According to DFT (PBEsol), Sn substituting for Al in Ir7Al [Fm-3m] (1 in 4) has a substitution energy of 1.88 eV. According to HISS, the (10-10) surface of CoIn [P6/mmm] (10.4 Å film) (remark: doubtful: it includes the strain energy of another functional's geometry) has a γ_surf of 0.96 J/m².